Calculations on monoclinic PdAu$_5$Al$_6$ (C2/m) with DFT-PBEsol yield a mean atomic volume of 16 Å³ per atom. With DFT (LDA), we obtain for orthorhombic Si$_5$C$_3$Ge$_2$ (Imm2) (at a pressure of 3 GPa) a first-shell C bond distance (max.) of 1.972 Å and a ΔV/V$_0$ of -2.230 %. With DFT-r2SCAN, we obtain for ReO3-type WO$_3$ (uniaxially strained by -1.5% along [110]) a strain energy of 2.506 meV per atom and an axial stress under uniaxial loading (tensile positive) of -3.674 GPa. With PBE+D3, we obtain for monoclinic Li$_2$CuTeS$_3$I (Cm) ((010) biaxial strain, ε = -1%) a m$_e$* of 0.36 mₑ. Calculations on cubic CsK$_3$ (Fm$\bar{3}$m) with DFT-PBE yield a min. optical phonon freq. at Γ (imag. as negative) of 46.53 cm-1. With DFT (LDA), we obtain for B2 PdIn a mean atomic volume of 17 Å³ per atom. Calculations on HfZr2NbN4 (Cmmm) (+2.25% biaxial strain in the (001) plane) with PET-OMAD-S (machine-learned potential) yield a strain energy of 16.41 meV per atom and a mean biaxial stress (tension positive) of 9.869 GPa. With HSE06@PBE, we obtain for hexagonal SnSSe (P6$_3$mc) a computed direct band gap of 1.559 eV. Calculations on rhombohedral LiGaTe$_2$ (R3m) (cell parameters taken from LiInTe$_2$) with DFT-r2SCAN yield a min. optical phonon freq. at Γ (imag. as negative) of 41.02 cm-1. Calculations on InGa5P6 (Cm) (-1.5% biaxial strain in the (001) plane) with DFT-PBE (remark: doubtful) yield an ε$_s$ of 13. Calculations on orthorhombic TaNbO$_5$ (Pmn2$_1$) ((010) in-plane biaxial strain of +1.5%, no out-of-plane cell relaxation) with DFT-PBEsol yield a strain energy of 9.204 meV per atom and a mean biaxial stress (tension positive) of 7.299 GPa. Calculations on tetragonal SnCdO$_2$ (P4mm) (cell parameters taken from SnZnO$_2$) with PBE+D3(BJ) yield a min. optical phonon freq. at Γ (imag. as negative) of 109.8 cm-1. Calculations on tetragonal Pd$_2$Ag$_3$ (P4/mmm) with EAM (force field) (remark: without LO-TO splitting) yield a top zone-centre optical mode of 178 cm-1. With PBE+U, we obtain for cubic LiMn$_3$Ni$_4$O$_{12}$ (Im$\bar{3}$) a magnetization M of 0.7 Bohr magnetons per atom. Calculations on tetragonal InPS$_4$ (I$\bar{4}$) with DFT (LDA) yield a K$_0$ of 27 GPa. Calculations on hexagonal HfSSe (P$\bar{6}$m2) with r2SCAN+rVV10 (remark: doubtful) yield a near-Fermi-level density of states (DOS, window half-width ≈ 0.2 eV) of 0.072 states/eV per atom. With PET-OMat-S (machine-learned potential), we obtain for Hf1 Nb1 O4 (P21) a K$_0$ of 204 GPa. Calculations on monoclinic PtPdNi$_2$Ge$_4$ (Pm) ((001) biaxial strain, ε = -2%) with DFT-r2SCAN yield a first-shell Pt bond distance (max.) of 2.958 Å and a strain perpendicular to the (001) plane of 2.219 %. When CdS (F-43m) is measured, the band gap is 2.4 eV (zincblende, 300 K, direct). Calculations on zinc-blende CdS (F$\bar{4}$3m) with HSE06@PBE yield a computed direct band gap of 1.916 eV. Calculations on tetragonal Li$_2$TaPO$_6$ (P4/m) with DFT-PBE yield a m$_e$* of 0.51 mₑ. Calculations on tetragonal Hf$_2$GeSiO$_8$ (I$\bar{4}$) (at a pressure of 3 GPa) with DFT-PBEsol yield a computed energy gap of 4.6 eV. Calculations on CuSnP2 (I-42d) with DFT-PBE yield a near-Fermi-level density of states (DOS, window half-width ≈ 0.2 eV) of 0.527 states/eV per atom. Calculations on monoclinic Ti$_3$SiO$_8$ (C2/m) (cell parameters taken from Sn$_3$SiO$_8$) with DFT-PBEsol yield an average nearest-neighbor distance of 1.930 Å and an average distance from the Ti site to its 6 nearest neighbors of 2.036 Å. Calculations on monoclinic Lu$_4$AlNbO$_{10}$ (Cc) ((100) biaxial strain, ε = -2.4%) with DFT-PBE yield a mean atomic volume of 14 Å³ per atom. With DFT-r2SCAN, we obtain for tetragonal NaBiS$_2$ (P4/mmm) a mean atomic volume of 23 Å³ per atom. Calculations on rhombohedral BiSb$_3$Se$_2$Te$_4$ (R3m) with PBE+D3(BJ) yield a lattice constant a of 4.222 Å, a unit-cell edge length c of 58.52 Å, a density ρ of 6.852 g/cm3 and an average nearest-neighbor distance of 2.972 Å. Calculations on Zn2SSe (Cm) with DFT-PBEsol yield a computed direct band gap of 1.591 eV. With PET-MAD-S 1.6 (machine-learned potential), we obtain for orthorhombic Sn$_9$Si$_3$O$_{16}$ (C222) ((001) biaxial strain, ε = -1.5%) a strain energy of 3.815 meV per atom and a mean biaxial stress (tension positive) of -2.886 GPa. Experimentally, unstrained SiO2 (quartz, P3121) has a band gap of 9.0 eV (approximate). With HSE06@PBE, we obtain for hexagonal SiO$_2$ (P6$_2$22) (uniaxially strained by +0.5% along [1$\bar{1}$00]) a computed energy gap of 7.5 eV. With PBE+U, we obtain for monoclinic MgCoMo$_2$O$_8$ (C2/m) a largest atomic spin magnetic moment of 2.740 μ_B. When SiC (cubic, beta, F-43m) is measured, the formation enthalpy is -65.3 kJ/mol, or -0.338 eV/atom (298.15 K). Calculations on 51R-SiC with PET-OMat-S (machine-learned potential) yield an E$_f$ of -0.3 eV atom⁻¹. Calculations on Li4Fe3CoO8 (R-3m) (-0.5% uniaxial strain along [0001]) with DFT-PBEsol yield a spin polarisation of the electronic states near the Fermi level of 0.60 % and a largest atomic spin magnetic moment of 3.576 μ_B.